Calculated properties

amorphous SiO<sub>2</sub> surface with an OH density of 4.1 nm⁻², MoCl5 adsorbed on a full inhibitor layer of pivalic acid (bound by tBuCOOH + OH* → C5H9O2* + H2O; 2.8 per nm²), surface cell area 1.45 nm² by rev-vdW-DF2//r2SCAN+rVV10 (remark: not checked against measurements; one patch of a glass that a learned potential made; the slab has a lower form) → molecular E<sub>ads</sub>, negative for exothermic adsorption -0.76 eV